First-principles data

Compound & Space group & Case & Theory & Result & expt. \\
\hline
tetragonal Li2PbNAs & P4/mmm & -1% biaxial strain parallel to (001) & DFT (PBE) & minimum optical phonon frequency ω_min at the Γ point (imaginary modes negative) -38.36 cm-1 & - \\
tetragonal Ba3PbHf2O9 & P4/mmm & - & MACE-MPA-0 (machine-learned potential) & minimum optical phonon frequency ω_min at the Γ point (imaginary modes negative) 57.64 cm-1 & - \\
8H-ZnS & P6_3mc & -4.5% biaxial strain parallel to (0001) & DFT (PBEsol) & minimum optical phonon frequency ω_min at the Γ point (imaginary modes negative) 27.84 cm-1; average ε∞ 6.143; polarization-averaged long-wavelength refractive index 2.478; birefringence Δn (ne − no) 0.099 & unstrained ZnS (phase not stated): refractive index 2.37 (bulk value); unstrained ZnS (wurtzite, P63mc): size of the birefringence 0.004 (single crystal, at 1400 nm); unstrained ZnS (zincblende, F-43m): electronic permittivity 5.14 \\
orthorhombic WMo & Cmmm & ε_biax = +2.4% in the (100) plane, all other strains zero & EAM (force field) & minimum optical phonon frequency ω_min at the Γ point (imaginary modes negative) 141.0 cm-1 & - \\
orthorhombic Hg5SeTe4 & Imm2 & - & Stillinger-Weber (force field) & minimum optical phonon frequency ω_min at the Γ point (imaginary modes negative) 32.28 cm-1 & - \\
tetragonal ZrZn2Ga & P4/mmm & - & DFT (PBEsol) & minimum optical phonon frequency ω_min at the Γ point (imaginary modes negative) 122.1 cm-1 & - \\
tetragonal Mg2HfZrO6 & I4/m & - & SevenNet-0 (machine-learned potential) & minimum optical phonon frequency ω_min at the Γ point (imaginary modes negative) -280.7 cm-1 & - \\
BaSr2Zr3O9 & P-3m1 & - & AM05 & minimum optical phonon frequency ω_min at the Γ point (imaginary modes negative) -131.0 cm-1 & - \\
cubic Si & Ia-3 & +3% biaxial strain parallel to (001) & SCC-DFTB (tight binding) & minimum optical phonon frequency ω_min at the Γ point (imaginary modes negative) 173.0 cm-1 & - \\
trigonal TiSi2C3 & P3m1 & - & PET-OMat-S (machine-learned potential) & minimum optical phonon frequency ω_min at the Γ point (imaginary modes negative) 123.1 cm-1 & - \\
GeSi2 & Imm2 & - & Tersoff (force field) & minimum optical phonon frequency ω_min at the Γ point (imaginary modes negative) 153.1 cm-1 & - \\
LiCuS & F-43m & - & PET-OMAD-S (machine-learned potential) & minimum optical phonon frequency ω_min at the Γ point (imaginary modes negative) 163.8 cm-1 & - \\
TiBiFe2O6 & R3 & - & CHGNet 0.3.0 (machine-learned potential) & minimum optical phonon frequency ω_min at the Γ point (imaginary modes negative) 87.06 cm-1 & - \\
rhombohedral BaPbO2 & R-3m & - & MACE-MPA-0 (machine-learned potential) & minimum optical phonon frequency ω_min at the Γ point (imaginary modes negative) -136.8 cm-1 & - \\
rock-salt LaSb & Fm-3m & +0.5% biaxial strain in the (001) plane & revPBE+D3(BJ)-ATM & minimum optical phonon frequency ω_min at the Γ point (imaginary modes negative) 124.7 cm-1 & - \\
hexagonal ZrBeSi & P6_3/mmc & -1.5% biaxial strain parallel to (10-10) & DFT (r2SCAN) & minimum optical phonon frequency ω_min at the Γ point (imaginary modes negative) 186.0 cm-1 & - \\
1T-HfSe2 & - & +1.6% biaxial strain parallel to (0001) & PET-OMAD-S+D3(BJ) (machine-learned potential) & minimum optical phonon frequency ω_min at the Γ point (imaginary modes negative) 102.1 cm-1 & - \\
CaF2 & Fm-3m & +0.75% uniaxial strain along [110] & PET-OMAD-S (machine-learned potential) & minimum optical phonon frequency ω_min at the Γ point (imaginary modes negative) 243.7 cm-1 & - \\
tetragonal CdZnTe2 & P-4m2 & - & DFT (r2SCAN) & minimum optical phonon frequency ω_min at the Γ point (imaginary modes negative) 46.02 cm-1 & - \\
CuPt-ordered InGaSb2 & R3m & pressurized to 2 GPa & MACE-MPA-0 (machine-learned potential) & minimum optical phonon frequency ω_min at the Γ point (imaginary modes negative) 36.57 cm-1 & - \\
monoclinic LaScAl2O6 & P2_1/c & - & DFT (PBE) & minimum optical phonon frequency ω_min at the Γ point (imaginary modes negative) -111.8 cm-1 & - \\
tetragonal Rb3NbO8 & I-42m & keeping the K3NbO8 lattice & DFT (PBE) & minimum optical phonon frequency ω_min at the Γ point (imaginary modes negative) 44.43 cm-1; average ε∞ 2.863; polarization-averaged long-wavelength refractive index 1.692; birefringence Δn (ne − no) -0.004 & - \\
orthorhombic PbGe3O8 & Cmmm & - & DFT (PBE) & minimum optical phonon frequency ω_min at the Γ point (imaginary modes negative) 92.74 cm-1 & - \\
cubic YAu2Tl & Fm-3m & pressurized to 1 GPa & DFT (r2SCAN) & minimum optical phonon frequency ω_min at the Γ point (imaginary modes negative) 69.36 cm-1 & - \\